{"formula": "Pb3VN3", "sg": "Cmcm", "case": "on the lattice of Ca3VN3", "xc": "WC", "DOS within ~0.4 eV of E_F [states/eV per atom]": 0.346}
{"formula": "karrooite (MgTi2O5)", "sg": "Cmcm", "case": "biaxial ε_∥ = -2%, (100) plane", "xc": "PET-OMAD-S (machine-learned potential)", "energy difference ΔE with respect to the unstrained lattice [meV per atom]": 7.790, "half-trace of the in-plane stress tensor (compression negative) [GPa]": -5.562}